Computed values

Formula & Case & Theory & Remark & Result \\
\hline
the reaction CH3CH2OH* → CH2CH2OH* + H* on Ru(0001) precovered with 9.8 CO per nm² & 1.02 nm² cell & optB88-vdW//rev-vdW-DF2 & the same calculation in rev-vdW-DF2 missed its lab check on clean surfaces' barriers & activation barrier from the adsorbed reactant 1.25 eV; reverse activation barrier from the separately adsorbed products 1.05 eV; energy of the transition state less that on the clean surface, both relative to the gas 0.24 eV \\
the reaction Al(C2H5)2(Cp)* → Al(C2H5)2* + (Cp)* on Al/Ru-terminated RuAl(110) & - & optB88-vdW//rev-vdW-DF2 & the same calculation in rev-vdW-DF2 missed its lab check; an adsorbate's ring lies on the surface, and has nearly left its metal & activation barrier from the adsorbed reactant 0.23 eV \\
the reaction SiClI* → SiCl* + I* on Si/Ti-terminated Ti5Si3(0001) & - & optB88-vdW//rev-vdW-DF2 & the same calculation in rev-vdW-DF2 missed its lab check; the program warned about an electronic state; further bonds break past the saddle & activation barrier from the adsorbed reactant 0.96 eV \\
Si$_2$H$_6$* → 2 SiH$_3$* on mixed Ni/Si-terminated NiSi(111) with 8.6 CO/nm² preadsorbed & surface cell area 1.16 nm² & RPBE//rev-vdW-DF2 & the surface itself rearranges; the saddle has no imaginary mode on a rigid slab; the layer rearranges into a higher form than its reference, and a lower one may exist; DFT didn't follow the whole path; the reactant is unbound in this method, so this means little & activation barrier from the adsorbed reactant 3.04 eV \\
reaction Ti(C6H6)2* → Ti(cyclo[CCHCHCHCHCH])(C6H6)* + H* on Si-terminated C54-TiSi2(111) precovered with 3.9 N(CH3)2 per nm² & surface cell area 1.82 nm² & optB88-vdW//rev-vdW-DF2 & the same calculation in rev-vdW-DF2 missed its lab check on clean surfaces' barriers; the surface itself rearranges; the layer rearranges into a higher form than its reference, and a lower one may exist; the search may have missed a lower arrangement of the layer & activation barrier from the adsorbed reactant 1.76 eV; energy of the transition state relative to the gas-phase reactant 1.04 eV \\
reaction Cu(hfac)2* → Cu(CF3C(O)CC(CF3)O)(hfac)* + H* on Al-terminated θ-CuAl2(001) precovered with 2.7 C2H5 per nm² & 1.83 nm² cell, hfac: hexafluoroacetylacetonate & RPBE//rev-vdW-DF2 & the surface itself rearranges; it may split as it lands; a lower path, on which other bonds change too, may exist; further bonds break past the saddle & activation barrier from the adsorbed reactant 3.09 eV \\
SiH$_3$Cl* → SiH$_3$* + Cl* on the Si-terminated NbSi$_2$(10-12) surface with 3.9 N(CH$_3$)$_2$/nm² preadsorbed & surface cell area 1.53 nm² & RPBE//rev-vdW-DF2 & an adsorbed state may be short-lived; the layer rearranges into a higher form than its reference, and a lower one may exist; only an estimate, as no saddle converged; the reactant is unbound in this method, so this means little & activation barrier from the adsorbed reactant 1.03 eV \\
the reaction Mo(C6H6)2* → Mo(C6H6)* + C6H6* on Si-terminated tetragonal MoSi2(112) precovered with 4.8 CH3 per nm² & 1.65 nm² cell & optB88-vdW//rev-vdW-DF2 & the same calculation in rev-vdW-DF2 missed its lab check on clean surfaces' barriers; the barrier may be too high, as the path starts above the reactants' lowest state; the layer rearranges into a higher form than its reference, and a lower one may exist; the path may rise further; only an estimate, as no saddle converged & activation barrier from the adsorbed reactant 0.79 eV; energy of the transition state relative to the gas-phase reactant 0.04 eV \\
reaction Ir(CH2CHCHCH2)(Cp)* → Ir(CH2CHCCH2)(Cp)* + H* on Ir(211) precovered with 7.7 NH per nm² & surface cell area 1.82 nm² & optB88-vdW//rev-vdW-DF2 & the same calculation in rev-vdW-DF2 missed its lab check on clean surfaces' barriers; the barrier may be too high, as the path starts above the reactants' lowest state & activation barrier from the adsorbed reactant 1.16 eV \\
Si$_2$Cl$_6$* → SiCl$_2$SiCl$_3$* + Cl* on Si-terminated IrSi(011) (b < a < c) with 10.2 P nm⁻² preadsorbed & surface cell area 1.57 nm² & optB88-vdW//rev-vdW-DF2 & the same calculation in rev-vdW-DF2 missed its lab check on clean surfaces' barriers; the saddle has no imaginary mode on a rigid slab; DFT didn't follow the whole path & activation barrier from the adsorbed reactant 0.67 eV; energy of the transition state relative to the gas-phase reactant -0.07 eV \\
Rh(acac)3(ads) → Rh(CH$_3$C(O)CHC(CH$_2$)O)(acac)2(ads) + H(ads) on C$_2$H$_5$-precovered Rh(111) (3.2 C$_2$H$_5$/nm²) & 1.57 nm² cell, acac: acetylacetonate & RPBE//rev-vdW-DF2 & the reactant is unbound in this method, so this means little & activation barrier from the adsorbed reactant 0.65 eV \\
the reaction HfBr3* → HfBr2* + Br* on Si-terminated HfSi(210) (axes b < c < a) & - & optB88-vdW//rev-vdW-DF2 & the same calculation in rev-vdW-DF2 missed its lab check; the saddle has no imaginary mode on a rigid slab & activation barrier from the adsorbed reactant 0.62 eV \\
loss of one F atom from adsorbed MoF$_5$ to the Mo(110) surface, leaving MoF$_4$* and F*, at a C$_2$H$_5$ precoverage of 3.6 per nm² & surface cell area 1.12 nm² & rev-vdW-DF2 & this method missed its lab check on clean surfaces' barriers; it may split as it lands & activation barrier from the adsorbed reactant 0.36 eV \\
the reaction Hf(NH2)Br* → HfBr* + NH2* on Hf/N-terminated HfN(100) & - & rev-vdW-DF2 & this method missed its lab check & activation barrier from the adsorbed reactant 1.56 eV \\
elementary step Mo(NH$_2$)(PF$_3$)$_3$* → Mo(NH$_2$)(PF$_3$)$_2$* + PF$_3$* on the Mo/N termination of β-Mo$_2$N(001) & - & RPBE//rev-vdW-DF2 & further bonds break past the saddle & activation barrier from the adsorbed reactant 1.35 eV \\
CCHCHCHCCHCHC* fragmentation step giving CHCHCCHCHC* + CHC* on an Pt(111) slab & - & r2SCAN+rVV10//rev-vdW-DF2 & the same calculation in rev-vdW-DF2 missed its lab check & activation barrier from the adsorbed reactant 1.41 eV \\
surface reaction BH$_2$OC(CH$_3$)(CHC(CH$_3$)(O))_ads → acac_ads + BH$_2$_ads on Co(0001) & acac: acetylacetonate & r2SCAN+rVV10//rev-vdW-DF2 & the same calculation in rev-vdW-DF2 missed its lab check; a lower, chelated state may have been missed & activation barrier from the adsorbed reactant 0.87 eV \\
reaction SiH3N(CH3)2* → N(CH3)2* + SiH3* on Si-terminated MnP-type RhSi(011) (axes b < a < c) precovered with 3.8 N(CH3)2 per nm² & surface cell area 1.58 nm² & RPBE//rev-vdW-DF2 & an adsorbed state may be short-lived; it may split as it lands; the layer rearranges into a higher form than its reference, and a lower one may exist; only an estimate, as no saddle converged; the reactant is unbound in this method, so this means little & activation barrier from the adsorbed reactant 1.39 eV \\
decomposition of RhF$_3$* to RhF$_2$* + F* over Al/Rh-terminated RhAl(110) in the presence of preadsorbed atomic chlorine (3.0 atoms/nm²) & surface cell area 1.01 nm² & rev-vdW-DF2 & this method missed its lab check on clean surfaces' barriers; the saddle has no imaginary mode on a rigid slab; the saddle is mainly another motion than the bond's breaking; further bonds break past the saddle & activation barrier from the adsorbed reactant 0.40 eV; reverse activation barrier from the separately adsorbed products 0.73 eV \\
SiCl$_4$(ads) → SiCl$_3$(ads) + Cl(ads) on Si-terminated tetragonal WSi$_2$(112), N(CH$_3$)$_2$-precovered at 4.0 nm⁻² & surface cell area 1.24 nm² & RPBE//rev-vdW-DF2 & the barrier may be too low, as DFT didn't follow the whole path; the reactant is unbound in this method, so this means little & activation barrier from the adsorbed reactant 1.00 eV \\
the reaction SiH3N(CH3)2* → N(CH3)2* + SiH3* on Si-terminated TaSi2(10-12) precovered with 11.8 Si per nm² & 1.53 nm² cell & optB88-vdW//rev-vdW-DF2 & the same calculation in rev-vdW-DF2 missed its lab check on clean surfaces' barriers & activation barrier from the adsorbed reactant 0.54 eV; reverse activation barrier from the separately adsorbed products 1.20 eV; energy of the transition state relative to the gas-phase reactant -0.55 eV \\
reaction Al(EtCp)I* → Al(EtCp)* + I* on Al-terminated Ni2Al3(10-11) & - & optB88-vdW//rev-vdW-DF2 & the same calculation in rev-vdW-DF2 missed its lab check & activation barrier from the adsorbed reactant 0.07 eV \\
reaction Al(acac)* → Al* + acac* on Al/Cu-terminated η2-CuAl(001) (axes b < c < a) & acac: acetylacetonate & RPBE//rev-vdW-DF2 & DFT didn't follow the whole path & activation barrier from the adsorbed reactant 0.54 eV \\
the reaction Si3H8* → SiH3SiHSiH3* + H* on Co/Si-terminated CoSi(100) precovered with 1.3 iPr-amd per nm² & 1.56 nm² cell, iPr-amd: N,N'-diisopropylacetamidinate & RPBE//rev-vdW-DF2 & an adsorbate has partly split; an adsorbed state may be short-lived; it may split as it lands & activation barrier from the adsorbed reactant 0.28 eV \\
reaction Zr(CH3O)* → Zr* + CH3O* on Si-terminated ZrSi2(021) (axes c < a < b) & - & RPBE//rev-vdW-DF2 & a much lower path may exist & activation barrier from the adsorbed reactant 1.94 eV \\
CH$_2$CCH$_2$* → CH$_2$CCH* + H* on the Al-terminated NiAl(100) surface & - & rev-vdW-DF2 & this method missed its lab check & activation barrier from the adsorbed reactant 1.01 eV; energy of the transition state relative to the gas-phase reactant -1.81 eV \\
SiH$_4$* → SiH$_3$* + H* on the Si-terminated CoSi$_2$(111) surface with 1.3 iPr-amd/nm² preadsorbed & 1.49 nm² cell, iPr-amd: N,N'-diisopropylacetamidinate & RPBE//rev-vdW-DF2 & the reactant is unbound in this method, so this means little & activation barrier from the adsorbed reactant 1.30 eV \\
Al(CH$_3$)$_2$BrCl* → Al(CH$_3$)$_2$Br* + Cl* over the clean Al-terminated D023-ZrAl$_3$(110) surface & - & rev-vdW-DF2 & this method missed its lab check & activation barrier from the adsorbed reactant 0.47 eV \\
reaction SiH$_2$Cl$_2$* → SiH$_2$Cl* + Cl* on Ru/Si-terminated CsCl-type RuSi(110) with 2.1 trimethylenemethane (tmm) per nm² preadsorbed & 0.97 nm² cell, tmm: trimethylenemethane & r2SCAN+rVV10//rev-vdW-DF2 & the same calculation in rev-vdW-DF2 missed its lab check on clean surfaces' barriers; the surface itself rearranges; the layer rearranges into a higher form than its reference, and a lower one may exist; an adsorbed state may be short-lived; it may split as it lands; the barrier may be far too high, as the path may not begin at the reactant's lowest pose & activation barrier from the adsorbed reactant 0.61 eV \\
reaction Si3H8* → SiH3SiH2* + SiH3* on Ni-terminated δ-Ni2Si(100) (axes b < a < c) precovered with 13.4 Si per nm² & surface cell area 1.05 nm² & RPBE//rev-vdW-DF2 & the surface itself rearranges; the reactant is unbound in this method, so this means little & activation barrier from the adsorbed reactant 0.84 eV \\
PtF$_6$* → PtF$_5$* + F* on Si-terminated PtSi(011) (b < a < c) with 17.7 Pt nm⁻² preadsorbed & surface cell area 1.58 nm² & RPBE//rev-vdW-DF2 & - & activation barrier from the adsorbed reactant 1.00 eV; energy of the transition state relative to the gas-phase reactant -1.70 eV; energy of the transition state less that on the clean surface, both relative to the gas 3.84 eV \\
SiBr$_2$CH$_3$* → SiBrCH$_3$* + Br* on the Si-terminated Mo$_5$Si$_3$(110) surface & - & rev-vdW-DF2 & this method missed its lab check; the saddle is mainly another motion than the bond's breaking & activation barrier from the adsorbed reactant 0.19 eV \\